Computed values

monoclinic CaMgZn4As4 (P2/m), shear strain of +1.5% between the [100] and [010] directions by DFT-PBEsol → energy relative to the unstrained structure 0.308 meV per atom, shear stress component 0.339 GPa